Simulation summary

formula  symmetry  case  functional  result
ordered W₀.₂₅Mo₀.₇₅S₂  Imm2, No. 44  under biaxial strain of -0.75% in the (010) plane  PBE+D3(BJ)  distance from W to its farthest first-shell neighbor 2.400 Å; (010) out-of-plane strain 0.256 %
ordered WS₁.₂₅Te₀.₇₅  Cm, No. 8  under biaxial strain of -3.6% in the (100) plane  PBE+D3(BJ)  distance from W to its farthest first-shell neighbor 2.723 Å; (100) out-of-plane strain 1.514 %
W5GeSi9  Imm2  -  GGA-PBEsol  distance from W to its farthest first-shell neighbor 2.675 Å
V₂W₃C₂N₃  Pm, No. 6  under biaxial strain of +3% in the (001) plane  LDA  distance from W to its farthest first-shell neighbor 2.202 Å; (001) out-of-plane strain -1.324 %
WMo5  C2/m  +3% biaxial strain in the (100) plane  r²SCAN  distance from W to its farthest first-shell neighbor 2.815 Å; (100) out-of-plane strain -2.448 %
VW2  Fmmm  -1.6% biaxial strain in the (001) plane  GGA-PBEsol  distance from W to its farthest first-shell neighbor 3.153 Å; (001) out-of-plane strain 1.530 %
ordered W₀.₈₇₅Mo₀.₁₂₅  C2/m, No. 12  under biaxial strain of +1.2% in the (001) plane  r²SCAN  distance from W to its farthest first-shell neighbor 2.774 Å; (001) out-of-plane strain -0.938 %
TaWCN  Cm, No. 8  +4.5% uniaxial strain parallel to [010]  GGA-PBEsol  distance from W to its farthest first-shell neighbor 2.241 Å; average strain perpendicular to the loading direction -0.975 %
Sr₂ZnWO₆ (strontium zinc tungstate)  P2₁/c, No. 14  -1.5% uniaxial strain parallel to [010]  GGA-PBEsol  distance from W to its farthest first-shell neighbor 1.927 Å; average strain perpendicular to the loading direction 0.461 %
ordered W₀.₅Mo₀.₅S₂  Pm, No. 6  under biaxial strain of -1.2% in the (001) plane  PBE+D3(BJ)  distance from W to its farthest first-shell neighbor 2.760 Å; (001) out-of-plane strain 1.198 %
WTiO₄  Cmmm, No. 65  -  GGA-PBEsol  distance from W to its farthest first-shell neighbor 2.014 Å
WTi₃O₈  C2/m, No. 12  under biaxial strain of +2% in the (001) plane  r²SCAN  distance from W to its farthest first-shell neighbor 2.007 Å; (001) out-of-plane strain -2.592 %
ordered W₀.₇₅Mo₀.₂₅Si₂  C2/m, No. 12  4 GPa  GGA-PBEsol  distance from W to its farthest first-shell neighbor 2.607 Å; ΔV/V -1.673 %
ordered W₀.₅Mo₀.₅N  Pmc2₁, No. 26  under biaxial strain of -2.4% in the (010) plane  GGA-PBEsol  distance from W to its farthest first-shell neighbor 2.166 Å; (010) out-of-plane strain 2.346 %
WMo₂N₃  C2/m, No. 12  -1.2% uniaxial strain parallel to [001]  GGA-PBEsol  distance from W to its farthest first-shell neighbor 2.154 Å; average strain perpendicular to the loading direction 0.346 %
ordered W₀.₂₅Mo₀.₇₅N  P2/m, No. 10  +0.5% uniaxial strain parallel to [010]  GGA-PBEsol  distance from W to its farthest first-shell neighbor 2.157 Å; average strain perpendicular to the loading direction -0.126 %
TaMo₂WAs₆  Cm, No. 8  +3% uniaxial strain parallel to [010]  GGA-PBEsol  distance from W to its farthest first-shell neighbor 2.569 Å; average strain perpendicular to the loading direction -0.875 %
orthorhombic tungsten phosphide  -  -0.5% uniaxial strain parallel to [100]  GGA-PBE  distance from W to its farthest first-shell neighbor 2.560 Å; average strain perpendicular to the loading direction 0.143 %
YW₆P₄Cl₄  P1̄, No. 2  -2.4% uniaxial strain parallel to [010]  GGA-PBE  distance from W to its farthest first-shell neighbor 3.047 Å; average strain perpendicular to the loading direction 0.378 %
ordered WSe₀.₇₅Te₁.₂₅  Pm, No. 6  under biaxial strain of +0.5% in the (001) plane  r2SCAN+D3(BJ)  distance from W to its farthest first-shell neighbor 2.855 Å; (001) out-of-plane strain -0.373 %
ordered W₀.₅Mo₀.₅  Imma, No. 74  +1.2% uniaxial strain parallel to [010]  GGA-PBEsol  distance from W to its farthest first-shell neighbor 2.743 Å; average strain perpendicular to the loading direction -0.345 %
W2GeSi3  Cmmm  -2% uniaxial strain along [100]  GGA-PBEsol  distance from W to its farthest first-shell neighbor 2.670 Å; average strain perpendicular to the loading direction 0.425 %
WMo₂S₆  Cm, No. 8  -1.5% uniaxial strain parallel to [010]  PBE+D3(BJ)  distance from W to its farthest first-shell neighbor 2.404 Å; average strain perpendicular to the loading direction 0.318 %
Bi2WO6  Aea2  +0.8% uniaxial strain along [001]  GGA-PBEsol  distance from W to its farthest first-shell neighbor 1.866 Å; average strain perpendicular to the loading direction -0.133 %
TiV2WN4  Pmm2  +1.6% biaxial strain in the (001) plane  GGA-PBE  distance from W to its farthest first-shell neighbor 2.143 Å; (001) out-of-plane strain -0.770 %
WMoS₂Te₂  Pm, No. 6  +1.6% uniaxial strain parallel to [010]  PBE+D3(BJ)  distance from W to its farthest first-shell neighbor 2.948 Å; average strain perpendicular to the loading direction -0.542 %
WTiSi₂  Pmc2₁, No. 26  +0.75% uniaxial strain parallel to [010]  r²SCAN  distance from W to its farthest first-shell neighbor 2.609 Å; average strain perpendicular to the loading direction -0.222 %
Ta₃W₂Ru₅  P2/m, No. 10  4 GPa  GGA-PBE  distance from W to its farthest first-shell neighbor 2.984 Å; ΔV/V -1.443 %
ordered W₀.₅Mo₀.₅O₃  Imma, No. 74  under biaxial strain of +3% in the (001) plane  r²SCAN  distance from W to its farthest first-shell neighbor 1.942 Å; (001) out-of-plane strain -2.439 %
WCoPtNi  Pmmm, No. 47  under biaxial strain of +0.8% in the (001) plane  GGA-PBEsol  distance from W to its farthest first-shell neighbor 2.679 Å; (001) out-of-plane strain -0.831 %
W3MoSe8  Pmm2  +2.4% uniaxial strain along [010]  PBE+D3(BJ)  distance from W to its farthest first-shell neighbor 2.536 Å; average strain perpendicular to the loading direction -0.104 %
W₂Co₂CuAl₃  Pmmm, No. 47  under biaxial strain of +1.5% in the (100) plane  GGA-PBE  distance from W to its farthest first-shell neighbor 2.802 Å; (100) out-of-plane strain -2.194 %